Computed values

hexagonal ZnAuTi4C2 (No. 187), nitrogen replacing carbon, on 1 of 8 sublattice sites by BEEF-vdW => N(E) within ~0.4 eV of E_F 0.715 states/eV per atom
trigonal GaSnNaF6 (No. 149), neutral fluorine vacancy defect, 27-atom host supercell by HSE => maximum host-atom displacement 0.228 Å
tetragonal Ga2ZrHf(1 1 0) surface (No. 109), film thickness 6.8 Å by LDA => N(E) within ~0.2 eV of E_F 0.900 states/eV per atom
AgRu2Y4, (0001)-oriented film, around 8 Å in thickness, indices relative to the ordered structure's axes, outermost Y exchanged for Gd by PBEsol+DMFT => largest lasting magnetic moment of any d shell in the paramagnetic regime 0.015 Bohr magnetons, maximum short-time (τ = 0) d-shell moment 1.460 Bohr magnetons, m*/m_band 1.038